DFT results

Q: What does HSE06 hybrid DFT give for Sn4O2F2IBr in Cmm2, #35 (remark: doubtful: it includes the strain energy of another functional's geometry)?
A: The mixing energy relative to Sn2OFBr and Sn2OFI in the Cmme structure is 1.919 meV per atom.